First-principles data

According to LC-ωPBE-D3(BJ)/SMD//B3LYP-D4 with no outer waters, the aqueous conversion of [WO2(C2H2O3)(OH)2]²⁻ (distorted octahedral, singlet, ligand bound by 1 alcohol O and 1 carboxyl O) to [WO3(C2H2O3)]²⁻ (trigonal bipyramidal, singlet, ligand bound by 1 alcohol O and 1 carboxyl O) (balanced by liquid water; ligand, in any protonation state: glycolate) (remark: not checked against measurements) has a standard Gibbs free energy change at 25 °C of -12.4 kJ mol⁻¹.
According to r2SCAN+rVV10, initially bare amorphous InGaZnO4, after adsorbing 12.0 HBr per nm² (1.16 nm² cell) (remark: a rebuilt layer, which a real surface needn't reach; from a provisional projection; one patch of a glass that a learned potential made) has a mean ICOHP of the intact back bonds to Ga, In, Zn before the modification (surface O bonded to 1 H of the added atoms) of -5.40 eV and a mean ICOHP of the intact back bonds to Ga, In, Zn after the modification (surface O bonded to 1 H of the added atoms) of -5.15 eV.
According to DFT-r2SCAN, an O atom (bonded to 2 In and 1 Zn; 3.01 Å from the defect) at interstitial H (charge -1; as H on metal; nearest metals Zn at 1.6 Å, In at 1.9 Å, In at 3.1 Å, In at 3.3 Å and Zn at 3.5 Å) in amorphous In-Ga-Zn oxide (In:Ga:Zn = 2:1:3) (remark: not checked against measurements; a learned potential made the glass; usually not the lowest form at this charge; without the cell's charged background, about 0.2 eV higher per unit of positive charge; with the core hole its sign may differ) has an O 1s BE shift (initial state only) vs. mean O BE of the defect-free film of -0.68 eV and an initial-state O 1s core-level shift (CLS) from the same atom's binding energy in the pristine structure of -0.16 eV.
According to optB88-vdW//rev-vdW-DF2, Al(C₂H₅)₃ on RuAl(100) with Al termination and an Cl precoverage of 5.6 per nm² (in-plane cell area 1.07 nm²) (remark: the same calculation in rev-vdW-DF2 missed its lab check on clean surfaces; the search may have missed a lower arrangement of the layer) has an adsorption energy ΔE_ads (exothermic negative) of -1.93 eV.
According to HISS, the point defect V_O in cubic O₃Sc₂ (μ_tot(q = +2) = 0 μB, μ_tot(q = +1) = 1 μB) (remark: such barriers missed their lab check, and real ones can be far lower) has an Eb,n (classical, CC diagram, q = +2 before capture) of 0.47 eV, an electron capture barrier from Marcus theory (initial charge state +2) of 0.42 eV, a classical hole capture barrier at charge +1 from the configuration coordinate diagram of 1.81 eV and a hole capture barrier from Marcus theory (initial charge state +1) of 1.61 eV.
According to r2SCAN+rVV10 in VASP, HBr adsorbed on α-Al₂O₃(0001) fluorinated to 5.1 terminal (μ1) F and 5.1 bridging F per nm² (molecularly adsorbed at 0.73 per nm²) (remark: not checked against measurements) has an adsorbate binding energy Eb (more negative = stronger binding) of -0.41 eV.
According to DFT-HSE06, Ir on Ga's site in zinc-blende GaAs [F-43m] (net spin 0 μB at charge +2 and 1 μB at charge +1) (remark: such values missed their lab check) has a PL band width W(0 K) for electron capture by the +2 state of 0.12 eV.
At the PBEsol ΔSCF on r2SCAN+rVV10 geometries level, an Al atom (in C2H6Al; bonded to 2 C, and to 2 O of the surface) of the adsorbed product of the step O-H* + AlMe3 → O-AlMe2* + CH4 on α-quartz SiO₂(0001) with a geminal silanol surface concentration of 9.7 × 10¹⁴ cm⁻² (coverage = 0.70/nm2) (remark: its lab check passed, but had no case like this; its calibration, in a metal, may not carry over; the product may have lower forms) shows an Al 2p3/2 core-level binding energy (CLBE, from the surface's pre-adsorption vacuum level, aligned to one measured peak) of 78.61 eV.